Computed values

* methyl-terminated amorphous SiO₂ with residual OH (2.8 Si-CH₃ and 1.4 OH per nm²), a model of SiOCH, reaction O-H* + AlH3(NMe3) → O-AlH2(NMe3)* + H2 (AlH3(NMe3) = trihydrido(trimethylamine)aluminium) at a full inhibitor layer of (dimethylamino)trimethylsilane (bound by SiMe3(NMe2) + H* → SiC3H9* + C2H7N; 0.7 per nm²), slab cell with a surface area of 1.45 nm²: r2SCAN+rVV10 (remark: one patch of a glass that a learned potential made; the slab may have a lower form) reacting H–H distance in the transition state 1.03 Å, transition-state Al–O distance (reacting atoms) 2.03 Å, transition-state O–H distance (reacting atoms) 1.21 Å, transition-state Al–H distance (reacting atoms) 1.77 Å